Simulation summary

formula  system  method  remark  result
initially clean, siloxane-terminated α-quartz SiO2(0001) with 4.9 O/nm² replaced by F (2 F per O)  reaction O(surface) + F2(g) → 2 F(surface) + 1/2 O2(g), 1.44 nm² cell  r2SCAN+rVV10  not checked against measurements; a rebuilt layer, which a real surface needn't reach  mean differential reaction energy over the range from zero to this coverage -4.81 eV
gaseous TeCl(SMe)  name: chloro(methanethiolato)tellurium  ωB97M-V without VV10//ωB97X-D3(BJ)  not checked against measurements  isotropic static electronic polarizability 13.5 Å3